At the optB88-vdW level, BaMg2P2 (space group P-3m1) (+0.75% biaxial strain in the (0001) plane) shows a harmonic mean of the directional hole effective masses of 0.340 m0, a strain-induced change in total energy of 0.654 meV per atom and an avg. in-plane stress (+ = tension) of 0.933 GPa.
According to DFT-PBEsol, Ge3S2Se (space group Immm) has an E_f of -0.26 eV atom⁻¹.